Computed values

* transition structure for formation of MoH2(O)2 and AlH2Br via gas-phase ligand exchange of MoH(O)2Br with AlH3, step 2 of the 2-step singlet mechanism: ωB97X-D3(BJ) interatomic distance R(Mo-Br) for the bond cleaved during the reaction 2.51 angstrom, molybdenum-bromine bond order from Mayer analysis for the bond that the reaction breaks 0.98, interatomic distance R(Al-H) for the bond cleaved during the reaction 4.17 angstrom, aluminum-hydrogen bond order from Mayer analysis for the bond that the reaction breaks 0.00, Mo–H separation for the bond created by the reaction 1.66 angstrom, Mo–H Mayer BO (bond made in the reaction) 0.94